DFT results

Task: estimate the DFT (PBEsol) result for neutral Va_Si in ZnSiN2 (P3m1) (supercell of 36 atoms) (remark: doubtful: the moment doesn't fit the electron count, so bands are partly filled on this k-mesh).
Answer: total magnetic moment per cell 1.281 Bohr magnetons and largest local magnetic moment (spin contribution) 0.132 Bohr magnetons

Q: What does DFT (PBEsol) give for In_Cd in CdTe (I-4m2) (+0.75% (001) epitaxial strain, dopant fraction 1/16) (remark: doubtful)?
A: The total magnetic moment per cell is 0.500 Bohr magnetons and the largest local magnetic moment (spin contribution) is 0.093 Bohr magnetons.

Q: What does DFT (PBEsol) give for Fe_Ti in SrCaTi2O6 (Cmcm) (doped with 25% iron)?
A: The total magnetic moment per cell is 2 Bohr magnetons and the largest local magnetic moment (spin contribution) is 1.659 Bohr magnetons.

Q: What does DFT (PBEsol) give for neutral Va_N in willemite-II Si3N4 (supercell of 28 atoms)?
A: The total magnetic moment per cell is 0.999 Bohr magnetons and the largest local magnetic moment (spin contribution) is 0.092 Bohr magnetons.

Task: estimate the r2SCAN meta-GGA result for Y substituting for Zr in ZrO2 (P42/nmc) (1 in 8).
Answer: total magnetic moment per cell 1 Bohr magnetons and largest local magnetic moment (spin contribution) 0.072 Bohr magnetons

Task: estimate the vdW-DF-C09 result for neutral In_Se in In4TeSeS2 (P3m1) (supercell of 32 atoms) (remark: doubtful).
Answer: total magnetic moment per cell 0.333 Bohr magnetons and largest local magnetic moment (spin contribution) 0.071 Bohr magnetons

Q: What does DFT-LDA give for neutral Va_As (site 1 of 4) in ordered GaP0.2As0.8 (Cm) (supercell of 30 atoms) (remark: doubtful)?
A: The total magnetic moment per cell is 0.000 Bohr magnetons and the largest local magnetic moment (spin contribution) is 0.000 Bohr magnetons.

Q: What does PBEsol+D3 give for Sn_Bi in BiBr3 (C2/m) (1-in-8 replacement)?
A: The total magnetic moment per cell is 1 Bohr magnetons and the largest local magnetic moment (spin contribution) is 0.253 Bohr magnetons.

Task: estimate the DFT (PBE) result for a neutral Zn vacancy in ZnCr2Se4 (Fd-3m) (28-atom cell).
Answer: total magnetic moment per cell 22 Bohr magnetons and largest local magnetic moment (spin contribution) 2.925 Bohr magnetons

Q: What does DFT (PBE) give for P_Se (site 3 of 3) in a sheet of W2MoS3Se3 (doped with 16.7% phosphorus) (remark: doubtful: the moment doesn't fit the electron count, so bands are partly filled on this k-mesh)?
A: The total magnetic moment per cell is 0.524 Bohr magnetons and the largest local magnetic moment (spin contribution) is 0.082 Bohr magnetons.

Q: What does SCAN give for Ga_Be in BeO (P4_2/mnm) (1-in-16 replacement)?
A: The total magnetic moment per cell is 1 Bohr magnetons and the largest local magnetic moment (spin contribution) is 0.357 Bohr magnetons.

Task: estimate the DFT (PBE) result for neutral Va_In in ordered In0.25Al0.75As (Amm2) (supercell of 32 atoms) (remark: doubtful).
Answer: total magnetic moment per cell 0.260 Bohr magnetons and largest local magnetic moment (spin contribution) 0.035 Bohr magnetons